| crystal | symmetry | theory | 46 component of the elastic stiffness tensor in Voigt notation [GPa] |
|---|---|---|---|
| monoclinic BiGaO3 | P2_1/c, #14 | r2SCAN | -7.5 |